Task: estimate the rev-vdW-DF2 result for SiBr2I adsorbed on Si-terminated C49-TiSi2(021) (axes a < c < b) (remark: the surface itself rearranges; a bond is so stretched that an adsorbate may be little more than its pieces; some starts fell apart, so it may be short-lived).
Answer: bromine–silicon bond length in the adsorbate 2.27 Å and silicon–iodine bond length in the adsorbate 2.80 Å